Simulation summary

compound & symmetry & case & method & remark & magnetic moment [μB per atom] \\
\hline
Co$_{2}$CuSn & No. 123 & - & DFT (r2SCAN) & doubtful: it relaxed to a cell whose proportions differ from the given one's by over 8% & 0.78 \\
NiMoO$_{3}$ & No. 148 & +2% biaxial strain parallel to (0001) & hybrid DFT (HSE06) & doubtful: the cells may be in different spin or electronic states, so their differences needn't come from the stated change & 0.00 \\